DFT results

* In2Ga2AlN5 (indium gallium aluminum nitride) in C2221, -0.5% uniaxial strain along [010]: PBE cell length a 4.709 Å, unit cell dimension b 23.62 Å, unit-cell edge length c 4.709 Å, crystallographic density Dx 5.910 g cm⁻³, mean NN distance 2.006 Å, shortest N nearest-neighbour distance 1.920 Å